According to r²SCAN+rVV10, the etch step (*O)2SiF2 + CF3(g) → (*O)SiF2• + *OCF3 (CF3• breaking the Si-O back bond, from the O side; once the site has reacted with 1 HF) on non-crystalline SiO2 with 4.1 F atoms per square nanometre (at a site where one Si atom starts bonded to F at 1.56, F at 1.57, O at 1.60, O at 1.60 Å, 1.45 nm² cell) (remark: one patch of a glass that a learned potential made; one site of one small amorphous model; the surface is metastable, as it has a lower form) has a r(O-C) at the TS, bond formed of 1.68 Å, an interatomic Si-O distance in the activated complex (bond cleaved by the reaction) of 1.99 Å and a ν_imag of the transition state (lower bound) of 549 cm-1.